Computed values

| Compound | System | Method | Remark | O 1s binding energy (referenced to the vacuum level of the adsorbate-free surface, calibrated to one measured line) [eV] | XPS chemical shift of O 1s from the substrate component [eV] |
|---|---|---|---|---|---|
| hydroxyl-covered m-HfO2(-111) with terminal OH at 2.3/nm², bridging OH at 2.3/nm² and H2O at 2.3/nm² | surface O atom (bonded to H and Hf, and to In of the adsorbate; level with the adsorbate-free surface's top heavy atom) beside the adsorbed product of the step O-H* + InMe3 → O-InMe2* + CH4, 0.76 nm⁻² coverage | PBEsol ΔSCF on r²SCAN+rVV10 geometries | its lab check passed, but had no case like this; the product may have lower forms | 536.15 | 1.27 |
| F/a-SiO2 at 4.1 F atoms nm⁻² | surface O atom (bonded to Si, and to O of the adsorbate; 2.0 Å below the adsorbate-free surface's top heavy atom) beside adsorbed atomic O, 0.69 nm⁻² coverage | PBEsol ΔSCF on r²SCAN+rVV10 geometries | its lab check passed, but had no case like this; one small patch, and a learned potential made the glass; the surface is metastable, as it has a lower form; a bond of the surface opens; less sure, as electrons probably drifted into a level that the hole pulls down | 539.59 | 0.82 |